EAM (force field) run on MoAu₇ (P6̄m2, No. 187) finished: lowest optical-branch frequency at the BZ center (negative for an imaginary mode) = 48.20 cm-1
MACE-MPA-0 (machine-learned potential) run on Sr2HfIrO6 (C2/m) finished: lowest optical-branch frequency at the BZ center (negative for an imaginary mode) = 55.28 cm-1
PBEsol run on CrRh6Ag (P4/mmm) finished: lowest optical-branch frequency at the BZ center (negative for an imaginary mode) = 94.29 cm-1
PBEsol run on PdAu6Al (I4/mmm) finished: lowest optical-branch frequency at the BZ center (negative for an imaginary mode) = 51.99 cm-1
PET-OMAD-S (machine-learned potential) run on Ti₂GaSi (P6₃/mmc, No. 194) finished: lowest optical-branch frequency at the BZ center (negative for an imaginary mode) = 86.74 cm-1
PET-OMat-S (machine-learned potential) run on Na₂LiCa₆N₃S₃ (C2/m, No. 12) finished: lowest optical-branch frequency at the BZ center (negative for an imaginary mode) = -54.00 cm-1
PET-OMat-S (machine-learned potential) run on MnFeHfSi₂ (I4̄m2, No. 119) finished: lowest optical-branch frequency at the BZ center (negative for an imaginary mode) = 133.6 cm-1
PET-OMAD-S (machine-learned potential) run on Hf₃NbCN₂ (Imm2, No. 44) finished: lowest optical-branch frequency at the BZ center (negative for an imaginary mode) = 132.0 cm-1
PET-MAD-S 1.6 (machine-learned potential) run on TaAg₂ (P6₄22, No. 181) finished: lowest optical-branch frequency at the BZ center (negative for an imaginary mode) = -75.24 cm-1
N12 run on SrPbMgH₆ (P3m1, No. 156) finished: lowest optical-branch frequency at the BZ center (negative for an imaginary mode) = 85.54 cm-1, mean clamped-ion dielectric constant = 7.639, isotropically averaged refractive index n(λ → ∞) = 2.764, Δn (ne − no) = 0.049
PET-OMat-S (machine-learned potential) run on V₃WGe₈ (Immm, No. 71) finished: lowest optical-branch frequency at the BZ center (negative for an imaginary mode) = 115.3 cm-1
PET-OMat-S (machine-learned potential) run on Cu₆In₂SnSb (P6̄m2, No. 187) finished: lowest optical-branch frequency at the BZ center (negative for an imaginary mode) = 22.34 cm-1
SevenNet-l3i5+D3(BJ) (machine-learned potential) run on C₄Cl₃CoO₄Ge (R3, No. 146), under an applied pressure of 1.5 GPa finished: lowest optical-branch frequency at the BZ center (negative for an imaginary mode) = 57.26 cm-1
SevenNet-0 (machine-learned potential) run on Hf2Si3N5 (I4/mmm) finished: lowest optical-branch frequency at the BZ center (negative for an imaginary mode) = -431.6 cm-1
rev-vdW-DF2 run on LuSeCl (Pmmn) finished: lowest optical-branch frequency at the BZ center (negative for an imaginary mode) = 54.32 cm-1
PBEsol run on MgPb₃Sn₂Se₆ (P3m1, No. 156) finished: lowest optical-branch frequency at the BZ center (negative for an imaginary mode) = 31.41 cm-1
PET-OMat-S (machine-learned potential) run on Nb2NiAs (P21/m) finished: lowest optical-branch frequency at the BZ center (negative for an imaginary mode) = 79.17 cm-1
PET-OMat-S (machine-learned potential) run on Ta2Ir5Co (Amm2) finished: lowest optical-branch frequency at the BZ center (negative for an imaginary mode) = 90.76 cm-1
MACE-MPA-0 (machine-learned potential) run on Ca₂Co₂SiN (Immm, No. 71) finished: lowest optical-branch frequency at the BZ center (negative for an imaginary mode) = 97.22 cm-1
EAM (force field) run on FePt₆Cu (P4/mmm, No. 123) finished: lowest optical-branch frequency at the BZ center (negative for an imaginary mode) = 79.15 cm-1
PET-OMat-S (machine-learned potential) run on Cs4NiO4 (C2/m) (remark: doubtful: it relaxed to a cell whose proportions differ from the given one's by over 8%) finished: lowest optical-branch frequency at the BZ center (negative for an imaginary mode) = 48.20 cm-1
PBEsol run on CoCu₇ (Fm3̄m, No. 225) (remark: not the ground state) finished: lowest optical-branch frequency at the BZ center (negative for an imaginary mode) = 126.0 cm-1
LDA run on TiMnPd₆ (P4/mmm, No. 123) finished: lowest optical-branch frequency at the BZ center (negative for an imaginary mode) = 109.1 cm-1
PBEsol run on Zn₂PbSe₄ (I4̄2m, No. 121) finished: lowest optical-branch frequency at the BZ center (negative for an imaginary mode) = 59.19 cm-1
MACE-MPA-0 (machine-learned potential) run on CdRu₂P (Cmcm, No. 63) (remark: doubtful: it relaxed to a cell whose proportions differ from the given one's by over 8%) finished: lowest optical-branch frequency at the BZ center (negative for an imaginary mode) = 86.56 cm-1
SevenNet-0 (machine-learned potential) run on Ag₇Cu (Fm3̄m, No. 225) finished: lowest optical-branch frequency at the BZ center (negative for an imaginary mode) = 45.60 cm-1
PBEsol run on AgYF₄ (P4/mmm, No. 123) finished: lowest optical-branch frequency at the BZ center (negative for an imaginary mode) = 79.85 cm-1, strong-absorption edge at α = 10 × 10⁴ cm⁻¹ = 5.647 eV, reflectance at 589 nm = 6.367 %, index of refraction at 589 nm = 1.675, imaginary part of the refractive index at 589 nm = 0.000, index of refraction at 193 nm = 1.881
LDA run on AsCl₃ (R3̄, No. 148), under an applied pressure of 6 GPa (remark: doubtful: it relaxed to a cell whose proportions differ from the given one's by over 8%) finished: lowest optical-branch frequency at the BZ center (negative for an imaginary mode) = 55.95 cm-1
PET-MAD-S 1.6 (machine-learned potential) run on ZnPb4SSe4 (I4/m) finished: lowest optical-branch frequency at the BZ center (negative for an imaginary mode) = -126.9 cm-1
MACE-MPA-0+D3(BJ) (machine-learned potential) run on SnH3Br (Cmc21) (remark: doubtful: it relaxed to a cell whose proportions differ from the given one's by over 8%) finished: lowest optical-branch frequency at the BZ center (negative for an imaginary mode) = 36.99 cm-1
SevenNet-0+D3(BJ) (machine-learned potential) run on Li₂PtBr₆ (Fm3̄m, No. 225) finished: lowest optical-branch frequency at the BZ center (negative for an imaginary mode) = -222.7 cm-1
r2SCAN run on Sr₃PbO₄ (Pm3̄m, No. 221) finished: lowest optical-branch frequency at the BZ center (negative for an imaginary mode) = -175.9 cm-1